crystal  space group  case  method  result
Al3 Co2 Cu1(101)  P4/mmm  10.8 Å film  HSE06  calculated band gap 0.00 eV
W2MoCrN4  P-6m2  neutral N vacancy (next to 3 Cr and 3 W), 32-atom cell  HSE06  density of states within about 0.4 eV of the Fermi level 0.326 states/eV per atom